DFT results

AM05 predicts that the Sn(In) defect (site 1 of 5) in Ba2AgIn7 (space group C222) (1 in every 21 substituted) has a DOS within ~0.4 eV of EF of 0.373 states/eV per atom.
TM gives a neutral Nb interstitial in Ti3NbN (space group Pm-3m) (35-atom cell) a DOS within ~0.4 eV of EF of 0.790 states/eV per atom.
r2SCAN meta-GGA predicts that the neutral v(S) defect (site 3 of 4) in Cd4SnS4Se (space group Cm) (supercell size: 30 atoms) (remark: doubtful: the average over energy may be far from the value at the Fermi level itself, and can even change the other way) has a DOS within ~0.4 eV of EF of 0.109 states/eV per atom.
r²SCAN+SOC predicts that the neutral v(Pd) defect (8-fold site) in Ti3Pd4 (space group R-3) (supercell size: 28 atoms) has a DOS within ~0.4 eV of EF of 0.954 states/eV per atom.
HSE06 hybrid DFT gives La4BiAs2 (space group P21/m) a DOS within ~0.4 eV of EF of 0.604 states/eV per atom.
r²SCAN-L predicts that CuMnRhSe4 (space group Imma) (remark: not the ground state) has a DOS within ~0.4 eV of EF of 0.371 states/eV per atom, a DOS spin polarization near EF of 43.46 % and a largest single-site spin moment (m_max) of 3.307 Bohr magnetons.
r2SCAN meta-GGA predicts that Na substituting for Zr in Sc3Zr (space group P-6m2) (1 in 9) has a DOS within ~0.4 eV of EF of 1.483 states/eV per atom.
HSE06 hybrid DFT predicts that the Se(C) defect in B1 TiC (1 in every 27 substituted) has a DOS within ~0.4 eV of EF of 0.131 states/eV per atom.
r²SCAN+rVV10 gives the Cl(Te) defect in CoTe (space group P4/nmm) (1 in every 16 substituted) a DOS within ~0.4 eV of EF of 0.857 states/eV per atom.
HSE06 hybrid DFT gives Ag2Cu7Al3 (space group Imm2) a DOS within ~0.4 eV of EF of 0.230 states/eV per atom.
r2SCAN meta-GGA gives the neutral Se(i) defect in Y5SiSe5 (space group P-1) (supercell size: 33 atoms) a DOS within ~0.4 eV of EF of 0.254 states/eV per atom.
DFT-LDA predicts that TaSn3S8 (space group P2/m) has a DOS within ~0.4 eV of EF of 0.175 states/eV per atom.
DFT (PBEsol) gives Co substituting for Rh (6-fold site) in Yb4Rh7Sb6 (space group Im-3m) (1 in 14) a DOS within ~0.4 eV of EF of 3.589 states/eV per atom, a DOS spin polarization near EF of -16.63 % and a largest single-site spin moment (m_max) of 0.180 Bohr magnetons.
DFT (PBEsol) gives ordered Y4CSe1.5S0.5 (space group C2/m) a DOS within ~0.4 eV of EF of 0.572 states/eV per atom and a formation energy referenced to the Cmmm phases of Y4CS2 and Y4CSe2 of 3.403 meV per atom.
HSE06 hybrid DFT gives HfTi4C2N3 (space group I4mm) a DOS within ~0.4 eV of EF of 0.237 states/eV per atom.
MGGAC gives the Pb(Sn) defect in CaCuSn (space group Pnma) (1 in every 8 substituted) a DOS within ~0.4 eV of EF of 0.394 states/eV per atom.
r²SCAN+D3(BJ) gives the neutral v(Ge) defect (8-fold site) in CaZn4Ge3 (space group P4/mmm) (supercell size: 32 atoms) (remark: doubtful) a DOS within ~0.4 eV of EF of 0.227 states/eV per atom.
r2SCAN meta-GGA gives the S(O) defect in rutile WO2 (space group P42/mnm) (x_S = 25%) a DOS within ~0.4 eV of EF of 0.314 states/eV per atom.
DFT (PBEsol) predicts that ordered AlP0.5As0.5 (space group P4/mmm) has a DOS within ~0.4 eV of EF of 0.332 states/eV per atom, a Hill-averaged shear modulus GH of 46.81 GPa, an E_Hill of 121.2 GPa, a C11 of 158.1 GPa, a C12 of 86.25 GPa and a C13 of 51.38 GPa.
EV93 predicts that the neutral B(i) defect in YPd2Sb (space group P63/mmc) (supercell size: 32 atoms) has a DOS within ~0.4 eV of EF of 0.510 states/eV per atom.
r2SCAN meta-GGA gives the Mn(Ti) defect (8-fold site) in Ti4WRu3 (space group P4/mmm) (1 in every 16 substituted) a DOS within ~0.4 eV of EF of 0.601 states/eV per atom, a DOS spin polarization near EF of 11.56 %, a net spin magnetic moment per cell of 4.023 Bohr magnetons and a largest single-site spin moment (m_max) of 3.873 Bohr magnetons.
r²SCAN+rVV10 predicts that the I(Te) defect in HfPtSe2Te2 (space group P-3m1) (1 in every 8 substituted) has a DOS within ~0.4 eV of EF of 0.294 states/eV per atom.
HSE06 hybrid DFT gives the Ni(Al) defect (site 1 of 5) in Sr2AuAl7 (space group P4mm) (1 in every 28 substituted) a DOS within ~0.4 eV of EF of 0.269 states/eV per atom.
HSE06 hybrid DFT predicts that MgLa3Al2 (space group P-3m1) has a DOS within ~0.4 eV of EF of 0.550 states/eV per atom.
r²SCAN+SOC predicts that the Hg(Zn) defect in ordered SrMg0.8Zn0.2 (space group P4/mmm) (1 in every 4 substituted) has a DOS within ~0.4 eV of EF of 0.809 states/eV per atom.
optB88-vdW gives Ba4Au5Ge3 (space group Cm) a DOS within ~0.4 eV of EF of 0.389 states/eV per atom.
HSE06 hybrid DFT predicts that the neutral v(Pd) defect (site 2 of 2) in Pd3Cu3Sn2 (space group Pmm2) (supercell size: 32 atoms) has a DOS within ~0.4 eV of EF of 0.279 states/eV per atom.
r²SCAN+SOC gives a neutral V-on-W antisite in VWCr2 (space group P4/mmm) (32-atom cell) a DOS within ~0.4 eV of EF of 0.633 states/eV per atom.
HSE06+D3(BJ) gives HfZrVTe6 (space group Cm) a DOS within ~0.4 eV of EF of 0.228 states/eV per atom, a DOS spin polarization near EF of 14.58 % and a largest single-site spin moment (m_max) of 2.039 Bohr magnetons.
HSE06 hybrid DFT predicts that Ti3Pt2PdZn2Al (space group Amm2) has a DOS within ~0.4 eV of EF of 0.471 states/eV per atom.
r²SCAN+SOC predicts that LaNi4Si (space group Cmmm) has a DOS within ~0.4 eV of EF of 0.588 states/eV per atom.
HSEsol gives the neutral v(Ga) defect in Au5AgGa2 (space group I4/mcm) (supercell size: 32 atoms) a DOS within ~0.4 eV of EF of 0.221 states/eV per atom.